Simulation summary

Cs$_{4}$TlSbCl$_{12}$ (I4$_{1}$/amd, No. 141), (101) slab, top layer Cl (out of SbCl$_{3}$), then half a plane of Cl, 2 Cs, TlCl$_{3}$ (out of TlCl$_{4}$) and Cs$_{2}$Cl$_{2}$ and, on the other side, top layer Cl (out of TlCl$_{4}$), then half a plane of Cl, SbCl$_{2}$ (out of SbCl$_{3}$) and Cl
functional: r2SCAN+rVV10
mean surface energy: 0.23 J/m²
filled surface states above valence top: 0.13 eV
mean tensile surface stress averaged over directions: 0.0 N/m

Ba$_{2}$VS$_{4}$ (P2$_{1}$/m, No. 11), (001) slab, top layer Ba, then S
functional: r2SCAN+rVV10
outer atoms move out from slab middle (Ba): -0.35 Å

distrontium zinc disilicate (P$\bar{4}$2$_{1}$m, No. 113), aluminum on the silicon site (AlSi), optimal growth conditions for forming the defect
functional: r2SCAN with HSE06 band edges
remark: further charges may be stable
formation energy with Fermi level at valence band top (charge +1): 1.89 eV
formation energy with Fermi level at valence band top (charge 0): 1.60 eV
formation energy with Fermi level at valence band top (charge -1): 3.19 eV

carbon (Fd$\bar{3}$m, No. 227), diffusion of the In$_\text{C}$-Va$_\text{C}$ complex, diamond-cubic, -2 charge state, unpaired electrons: 1
functional: hybrid DFT (HSE06)
remark: r2SCAN's barrier changed by -0.86 eV from the smaller supercell to the larger, so it may not be converged in the cell's size
migration barrier (in all three dimensions): 10.25 eV
top of the highest hop in which the guest moves: 10.25 eV

BaMgTe$_{2}$O$_{7}$ (Ama2, No. 40), fluorine on the oxygen site (FO), 8c lattice site at (0.01, 0.34, 0.81) in reduced coordinates
functional: r2SCAN with HSE06 band edges
zero phonon line (hole capture at charge -1): 2.30 eV
relaxation energy (hole capture at charge -1): 1.03 eV
mean phonon energy (hole capture at charge -1): 49 meV
lower bound on the Huang Rhys factor (hole capture at charge -1): 20.8
classical barrier to nonradiative capture (hole capture at charge -1): 0.40 eV
emission peak if radiative (hole capture at charge -1): 1.27 eV

TaNS (R$\bar{3}$m, No. 166)
functional: r2SCAN+rVV10
layer ionisation energy: 6.68 eV
layer electron affinity: 5.62 eV
layer thickness between outermost nuclei: 5.96 Å
layer strain when freed: 0.0 %
layer spacing in the crystal: 9.11 Å
shortest contact between layers: 3.72 Å

MgPdPt$_{2}$O$_{6}$ (Cmmm, No. 65), vacant platinum site (VPt)
functional: hybrid DFT (HSE06)
remark: further charges may be stable
transition level above valence band (-2/-3): 1.30 eV
transition level below conduction band (-2/-3): 0.87 eV
transition level above valence band (-3/-4): 1.42 eV
transition level below conduction band (-3/-4): 0.74 eV

Bi2TeS2 (R3m), Pb on Bi's site, site 3a at 0 0 0.21, in the growth that favours it most
functional: r2SCAN+rVV10 with HSE06 band edges
formation energy with Fermi level in mid gap: 0.27 eV